{"formula": "4H-SiC", "case": "defect pair of a phosphorus dopant on a carbon site and an interstitial oxygen atom, 4H polytype, charge 0, spin 1/2, on the quasi-cubic site of C, about C1 symmetry, nucleus: Si with 4 C at 1.91 to 1.93 Å, 3.18 Å from the atom with the most spin", "xc": "DD-PBE0 on HSE06 geometries", "remark": "this charge is never the stable one; probably depends on the cell's size; sensitive to the k-mesh; the isotropic part lacks core polarization", "isotropic part of the ²⁹Si hyperfine tensor [MHz]": -49.5, "anisotropic part b of the silicon-29 hyperfine interaction (where A∥ = a + 2b) [MHz]": -0.33}
{"formula": "diamond cubic Si", "sg": "Fd-3m", "case": "Pt on Si's site next to interstitial Na, charge 0, spin 1/2, about C1 symmetry, nucleus: Si with 4 Si at 2.35 to 2.50 Å and 1 Na at 2.74 Å, 3.89 Å from the atom with the most spin", "xc": "HSE", "remark": "the ground state is unsure; the isotropic part lacks core polarization", "isotropic part of the ²⁹Si hyperfine tensor [MHz]": -28.7, "anisotropic part b of the silicon-29 hyperfine interaction (where A∥ = a + 2b) [MHz]": -3.88}